Simulation summary

Crystal  System  Functional  Remark  Result
Si(100)-(2×1), with one F on each dimer atom  etch step F2(g) → F (on a further Si and a further Si) + F (on the site's neighbour Si), with the surface's Si-Si parted (the first reaction of F2 near the C-Si back bond of (*Si)2(*SiF)CF; C in place of the reacting Si atom), 1.18 nm² cell  r2SCAN+rVV10  so low a frequency is only rough  TS imaginary frequency (lower bound) 158 1/cm
gas-phase ion-pair formation e⁻ + Zr(OMe)4(OH2) → Zr(OMe)4⁻ + H2O⁺ + e⁻  -  PBE0-D3(BJ)//ωB97X-D3(BJ)  not checked against measurements  thermochemical onset at 0 K 13.24 eV
amorphous InGaZnO$_4$  O atom (neighbours Ga at 1.87 Å (which has 4 O), Zn at 2.07 Å (2 O), In at 2.16 Å (5 O), Zn at 2.17 Å (4 O); 3.56 Å from the defect) at an O vacancy holding one H (charge -1; as H on metal; the missing O was bonded to 1 Ga and 2 Zn; nearest metals Zn at 1.9 Å, Ga at 2.0 Å, Zn at 2.1 Å, Ga at 2.6 Å and Zn at 2.9 Å)  r2SCAN ΔSCF  not checked against measurements; a learned potential made the glass; metals trap two of the electrons, and in HSE06 such forms are almost never as stable as charge +1; includes a lasting rearrangement of the glass; without the cell's charged background, about 0.2 eV higher per unit of positive charge  O 1s chemical shift in binding energy, referenced to the average of all O sites in the defect-free film 0.42 eV
freestanding HfO$_2$ membrane with (001) faces and 6 cation layers, derived from the monoclinic P21/c polymorph  pristine surface, (2×1) cell  one-shot HSE06 on r2SCAN+rVV10 orbitals and geometries  not checked against measurements  surface energy per unit area (mean of both faces) 1.62 J/m^2; energy with respect to the bulk monoclinic (P21/c) phase 443.3 meV per cation
non-crystalline SiCN hydrogenated to 39 at.% H (cell formula Si$_{36}$N$_{22}$C$_{28}$H$_{54}$)  reaction Si-C + HCl → Si-Cl + H-C of one molecule with one Si-C bond, one site picked for a low-lying TS, d(Si–C) = 1.92 Å, attacked Si bound to 2 N + 2 C, leaving C to 1 H + 3 Si, ∠Si–C–X = 93°, 102°, 146°  PBE0-D3(BJ) on r2SCAN+rVV10 geometries  barely checked against measurements; the glass is a bond-switching model; probably about 0.2 eV too low, to judge by coupled cluster on molecules; the highest of 2 saddles  transition-state energy relative to the gas-phase molecule and pristine glass -0.05 eV; activation energy relative to the molecule's lowest-energy state next to the bond 0.31 eV
gas-phase reaction ZrCp(NEtMe)3 → ZrCp(NEtMe)2 + NEtMe  -  a collision-limit estimate on PBE0-D3(BJ)  not checked against measurements  log10 k$_∞$ (s⁻¹), upper bound, 200 °C -15.5; log10 k$_∞$ (s⁻¹), upper bound, 300 °C -9.3; log10 k$_∞$ (s⁻¹), upper bound, 400 °C -4.9
slab model of the antipolar orthorhombic Pbca ZrO$_2$ (100) surface (free-standing, 6 cation layers)  indices referred to a 10.1 × 5.3 × 5.1 Å cell, in-plane lattice parameters optimized, as-cut areas used, clean surfaces  r2SCAN+rVV10  not checked against measurements  layer-averaged bond length for cation layer 1 (layer 1 outermost, both faces averaged) 2.088 Å; layer-averaged bond length for cation layer 2 (layer 1 outermost, both faces averaged) 2.149 Å; layer-averaged bond length for cation layer 3 (layer 1 outermost, both faces averaged) 2.155 Å
Si dangling bond back-bonded to three O atoms near the interface of SiO$_2$ on Si$_{0.5}$Ge$_{0.5}$(001) strained to Si  in the amorphous SiO$_2$, 3.2 Å away from interface 2  TASK  one site in one model; one charge is only metastable; the same calculation in HSE06 missed its lab check  +1/0 trap level above the Si$_{0.5}$Ge$_{0.5}$ valence band edge -0.66 eV; 0/-1 trap level above the Si$_{0.5}$Ge$_{0.5}$ valence band edge 1.12 eV